DFT results

crystal, symmetry, system, theory, remark, result
Y2Se3(001) slab, Fddd, 18.1 Å film, SG4, doubtful: it includes the strain energy of another functional's geometry, surface energy γ 0.5 J m-2
Sr2PdCuAs2, P-6m2, -, r2SCAN+rVV10, -, cell volume per atom 23 Å³ per atom
HfZrCS, P-3m1, "Te-for-S substitution (TeS), 1 in 8", HSE06, -, average DOS within approximately ±0.4 eV of the Fermi level 0.175 states/eV per atom
YMn2Al2C, P4/mmm, "neutral Al vacancy (VAl), 24-atom cell", LDA, -, average DOS within approximately ±0.4 eV of the Fermi level 0.683 states/eV per atom; spin polarisation in the vicinity of the Fermi level -14.26 %; total spin moment per cell 8.743 μB; maximum spin magnetic moment on a single atom 1.423 μB
V2W7, P-3m1, "(10-10) surface, 15.2 Å film", optB88-vdW, doubtful: it includes the strain energy of another functional's geometry, surface energy γ 3.6 J m-2
Sn4AsSeS2, P2/m, "neutral As on the Se site (AsSe), 32-atom cell", OFR2, -, average DOS within approximately ±0.4 eV of the Fermi level 0.371 states/eV per atom
In2AlAs2Sb, Cm, "(010) surface, 6.5 Å film", TASK, -, E_vac − E_VBM 5.1 eV
LaFeSi2, Cmcm, -, rVV10, -, average DOS within approximately ±0.2 eV of the Fermi level 0.564 states/eV per atom